DFT results

r2SCAN run on rhombohedral Ni₂IrSn₄ [R-3m] finished: density = 9.81 g/cm³, energy above competing phases = 56 meV/atom, cohesive energy = 4.40 eV/atom, states at Fermi level = 0.37 per eV per atom
HSE06 run on trigonal CrNbVO₆ [P312], wavelength: 193 finished: refractive index at 193 nm on HSE06's bands = 2.16, birefringence at 193 nm on HSE06's bands = 0.197
G₀W₀@r²SCAN run on KCa3Al3Ge3O14 [Cm], gap: G0W0 finished: calculated least direct gap by G0W0, before the exciton = 6.43 eV
r²SCAN, from the optical spectrum run on Ta2Zn3Al14Ge [P4/nmm] finished: plasma energy of the free electrons = 5.11 eV
a model fitted to full electron-phonon transport (PBEsol, on bands fitted to HSE06's) run on delafossite AgInO₂ [R-3m] finished: best power factor with electrons, as a mean over directions, by a model fitted to full matrix elements = 7.4 μW/(cm K²)
r2SCAN run on hexagonal BeO [P6₃mc] finished: lattice thermal conductivity in its best direction at 300 K by the Boltzmann equation in r2SCAN = 339.75 W/(m K)
r²SCAN+rVV10 run on Cs2Cu2TiSe4 [P42/mcm] finished: magnetic moment = 0.00 μB/atom
r2SCAN run on orthorhombic CdInPS [Pmn2₁] finished: shear modulus = 25 GPa, Young's modulus = 66 GPa
r2SCAN run on orthorhombic FeCoP₂ [Pmn2₁] finished: volume = 11.2 Å³/atom
r2SCAN run on Heusler Rh₂MnAl finished: magnetic moment = 0.00 μB/atom
anisotropic Eliashberg theory in r²SCAN run on orthorhombic RbTcN₂ [Cmce], spin-orbit: if heavy finished: superconducting temperature by anisotropic Eliashberg theory in r2SCAN, with any correction for spin-orbit coupling = 0.0 K
r2SCAN run on rock-salt ScAs [Fm-3m], treated as non-magnetic finished: density = 4.85 g/cm³, cohesive energy = 5.04 eV/atom, states at Fermi level = 0.107 per eV per atom [observed: ScAs (Fm-3m): cohesive energy = 945 kJ/mol (heats of formation)]